First-principles data

Task: estimate the r2SCAN, against HSE06's band edges result for the In(Ge) defect in germanium arsenide in R-3, no. 148.
Answer: E_A − E_V for In 0.41 eV and min(E_T − E_V, E_C − E_T) for the deepest defect level 0.41 eV

Task: estimate the r2SCAN, against HSE06's band edges result for the In(Ge) defect in Ge5As4 in Pnma, no. 62.
Answer: E_A − E_V for In 0.48 eV and min(E_T − E_V, E_C − E_T) for the deepest defect level 0.48 eV